Task: estimate the WC result for AlAsS₂ (P2/c) (under an applied pressure of 6 GPa).
Answer: average DOS within approximately ±0.2 eV of the Fermi level 0.149 states/eV per atom

Task: estimate the WC result for Mg (I4/mmm).
Answer: average DOS within approximately ±0.2 eV of the Fermi level 0.421 states/eV per atom, mean magnitude of the group velocity on the Fermi surface 10.72 10⁵ m/s, elastic stiffness constant C11 27.65 GPa, elastic stiffness constant C12 40.72 GPa, elastic stiffness constant C13 34.76 GPa and elastic stiffness constant C33 51.55 GPa

Q: What does LDA give for Pt₂AuTe₆ (P3̄1m)?
A: The average DOS within approximately ±0.2 eV of the Fermi level is 0.468 states/eV per atom.

Task: estimate the vdW-DF2 result for Ni₂Te (Cmcm).
Answer: average DOS within approximately ±0.2 eV of the Fermi level 1.335 states/eV per atom

Q: What does MS0 give for V₇Mo₂ (C2/m) (under an applied pressure of 4 GPa)?
A: The average DOS within approximately ±0.2 eV of the Fermi level is 1.350 states/eV per atom.

Q: What does vdW-DF3-opt2 give for PbLa2Se3 (P-3m1)?
A: The average DOS within approximately ±0.2 eV of the Fermi level is 0.456 states/eV per atom.

Q: What does LAK give for Tl₃GaAlSb₅ (Imm2)?
A: The average DOS within approximately ±0.2 eV of the Fermi level is 0.035 states/eV per atom.

Task: estimate the rSCAN result for Sc₂Cu₆Ge (C2/m).
Answer: average DOS within approximately ±0.2 eV of the Fermi level 0.488 states/eV per atom

Task: estimate the r²SCAN result for MgSn3N (Pm-3m).
Answer: average DOS within approximately ±0.2 eV of the Fermi level 0.831 states/eV per atom, elastic stiffness constant C11 47.07 GPa, elastic stiffness constant C12 71.56 GPa and elastic stiffness constant C44 -7.38 GPa

Q: What does r²SCAN give for Cu₂InBi (Pmm2)?
A: The average DOS within approximately ±0.2 eV of the Fermi level is 0.320 states/eV per atom and the mean magnitude of the group velocity on the Fermi surface is 9.892 10⁵ m/s.

Q: What does r²SCAN give for CaMg₂Au₂ (I4/mmm)?
A: The average DOS within approximately ±0.2 eV of the Fermi level is 0.420 states/eV per atom.

Q: What does PBEsol give for Hf₄AuIn₃ (I4/mmm)?
A: The average DOS within approximately ±0.2 eV of the Fermi level is 0.721 states/eV per atom.